We ran DFT (PBEsol) on the band of the Si-O stretch of OH bonded to Si (mixed with the bend of OH bonded to Si; motion of the slab's own bonds; 5 modes per cell) at the reacting site before the step O-H* + Hf(MeCp)2Me(OMe) → O-Hf(MeCp)Me(OMe)* + MeCpH on alpha-cristobalite SiO2 (101) surface carrying 4.9 × 10¹⁴ single silanols/cm² (1.6 nm² cell) (remark: such values missed their lab check in r2SCAN+rVV10) and found that its intensity-weighted average harmonic wavenumber is 905 cm^-1.
We ran r²SCAN+rVV10 on the band of the Ge-H stretch of GeH2 bonded to Ge (mixed with the antisymmetric Ge-H stretch of GeH2 bonded to two Ge; the higher in wavenumber of 2 such; one mode per cell) at the reacting site after the step Ge2H6(g) → Ge2H5* + H* (at the two atoms of one dimer (bare Si and bare Ge)) on bare Si(001)-2×1 (2.4 nm² cell) (remark: the product may have lower forms) and found that its ω_harm is 2134 cm^-1, its band position with Morse anharmonic correction is 2056 cm^-1 and its harmonic band position after H → D exchange is 1521 cm^-1.
When the band of the rock of NH2 bonded to Si (mixed with the Si-N stretch of NH2 bonded to Si; motion of the slab's own bonds; the lower in wavenumber of 2 such; one mode per cell) at the reacting site after the step N-H* + N-Hf(NH2)3* → (N)2Hf(NH2)2* + NH3 (earlier: HfCl4 binds at N-H and loses Cl as HCl, then NH3 replaces the grafted group's Cl with NH2, releasing HCl (three times)) on β-Si3N4(0001) (NH2: 6.0 nm⁻², NH: 6.0 nm⁻²) (1.5 nm² cell) is calculated with r²SCAN+rVV10 (remark: such values missed their lab check in r2SCAN+rVV10; the product may have lower forms; less sure, as it couples to atoms that were held), the ω_harm is 884 cm^-1.
We ran r²SCAN+rVV10 on a loss peak (mostly the O-H stretch of OH bonded to two Hf) in the infrared difference spectrum (after less before, reacting groups only, field normal to the surface, 20 cm-1 line width) of the step O-H* + HfCp2Cl2 → O-Hf(C5H5)2Cl* + HCl on hydroxylated monoclinic HfO2(-111), with 2.3 terminal OH and 2.3 bridging OH per nm² (1.3 nm² cell) (remark: such values missed their lab check in r2SCAN+rVV10; other bonds also changed, which the equation doesn't show; the product may have lower forms) and found that its ω_harm is 3762 cm^-1.